We ran rVV10 on bismuth(III) bromide (C2/m) (+1% biaxial strain parallel to (001)) and found that its energy relative to the unstrained cell is 0.594 meV/atom and its mean in-plane stress, positive in tension is 0.262 GPa.
We ran MACE-MPA-0 (machine-learned potential) on Ba₃OTe₂ (P3̄m1) and found that its formation energy is -1.9 eV/atom.
Experimentally, unstrained CoFe (CsCl type (B2), Pm-3m) has a saturation moment per atom of 2.35 μB (atomically ordered). When B2 CoFe (+1.2% biaxial strain parallel to (110)) is calculated with r2SCAN-L, the net magnetic moment is 2.3 μB/atom.
When NbIr2 (I4/mmm) is calculated with vdW-DF, the lowest optical phonon at the zone centre (negative if imaginary) is 59.45 cm⁻¹.
We ran MACE-MPA-0+D3(BJ) (machine-learned potential) on Ca₂Al₂Se₅ (P3̄m1) (+1% biaxial strain parallel to (0001)) and found that its energy relative to the unstrained cell is 1.363 meV/atom and its mean in-plane stress, positive in tension is 0.833 GPa.
We ran HSE on Ta₂AlC (R3m) and found that its density of states within about 0.2 eV of the Fermi level is 0.270 states/eV per atom and its mean Fermi velocity is 6.885 10⁵ m/s.
When Y₄LiZn (P4/mmm) is calculated with DFT-LDA, the volume is 25 Å³/atom.
When AlB2-type chromium diboride (P6/mmm) (+0.75% shear, axes [11̄00] and [112̄0]) is calculated with MS-B86bl, the net magnetic moment is 0.6 μB/atom.
When Li3Ga (Fm-3m) is calculated with r²SCAN, the density is 2.361 g/cm³, the mean distance to the nearest neighbour is 2.745 Å, the lattice constant a is 6.339 Å and the mean distance from the Ga site to its 8 nearest neighbours is 2.745 Å.
When Mn₂AlIn (P4/mmm) is calculated with GGA-PBEsol, the volume is 15 Å³/atom.
When Sr₂ZnO₃ (Pnma) is calculated with rigid-ion Morse (force field), the volume is 15 Å³/atom.
When AlInGa₄P₄Sb₂ (P1) is calculated with DD-r2SCANH, the computed band gap is 1.5 eV.
When BaSnSeTe (Pmm2) is calculated with SevenNet-0 (machine-learned potential), the formation energy is -1.1 eV/atom.
When Sr₂PtO₄ (Cmmm) (with the lattice vectors of Ca₂PtO₄) is calculated with HSE, the mean distance to the nearest neighbour is 2.121 Å and the mean distance from the Sr site to its 6 nearest neighbours is 2.357 Å.
When InZn₄Al₂ (C2/m) is calculated with PET-OMAD-S (machine-learned potential) (remark: doubtful), the formation energy is 0.1 eV/atom.
When Mg2Al3InSe8 (R-3m) is calculated with PET-OMAD-S (machine-learned potential), the bulk modulus is 62 GPa.
We ran PBEsol+DMFT on Au3VTe4 (P-43m) (on the lattice of Ag3VTe4) and found that its largest lasting moment of a d shell in the paramagnet is 0.237 μB and its largest instantaneous moment of a d shell is 1.894 μB.
When HgZn₂CdSSe₃ (Cm) (-0.75% biaxial strain parallel to (001)) is calculated with HSE, the longest distance from Zn to its first shell of neighbours is 2.486 Å and the strain normal to the (001) plane is 0.807 %.
We ran HSE on Rb₂ZrCl₄Br₂ (I4/m) and found that its lattice constant a is 7.447 Å, its lattice constant c is 10.87 Å, its density is 3.106 g/cm³ and its mean distance to the nearest neighbour is 2.726 Å.
We ran GGA-PBEsol on PtIrCu2 (Fm-3m) and found that its lowest optical phonon at the zone centre (negative if imaginary) is 117.2 cm⁻¹.
We ran SevenNet-0 (machine-learned potential) on K3OI (Pm-3m) and found that its formation energy is -1.3 eV/atom.
We ran PBEsol+DMFT on Ti₄AsSiN₂ (P6̄m2) (with the lattice vectors of Ti₄AuSiN₂) and found that its computed band gap is 0.0 eV.
When Sc₂NS (R3m) is calculated with r²SCAN, the lattice constant a is 3.343 Å, the lattice constant c is 17.89 Å, the density is 3.913 g/cm³ and the mean distance to the nearest neighbour is 2.351 Å.
When CdGaSbS (R3m) is calculated with MVS, the hole mass (harmonic mean over directions) is 0.216 m_e.
We ran r²SCAN on LiAl₂NbO₆ (R3) and found that its volume is 9 Å³/atom.
We ran HSE on CsK₂Br₃ (Immm) (remark: doubtful: it includes the strain energy of another functional's geometry) and found that its formation energy is -1.9 eV/atom.
We ran GAM on NaK3S2 (P-4m2) (remark: without LO-TO splitting) and found that its highest zone-center phonon frequency is 191 cm-1.
We ran PET-OMat-S+D3(BJ) (machine-learned potential) on KNaRbIrH₆ (F4̄3m) (remark: doubtful: the cell is unstable against strain in DFT) and found that its elastic constant C11 is 91.51 GPa, its elastic constant C12 is 1.61 GPa and its elastic constant C44 is -16.14 GPa.
We ran DFT-LDA on Rb2P2SO5 (Imm2) (remark: doubtful: it includes the strain energy of another functional's geometry) and found that its formation energy is -2.1 eV/atom.
Experimentally, CdTiO3 (phase not stated) has a band gap of 2.8 eV. When cadmium metatitanate (Cmc2₁) is calculated with HSE12, the computed band gap is 4.2 eV.
When Zn₃Al (Cmmm) is calculated with optPBE-vdW, the formation energy is 0.0 eV/atom.
When MgSc₂ZrO (P4/mmm) is calculated with MACE-MPA-0 (machine-learned potential), the volume is 19 Å³/atom.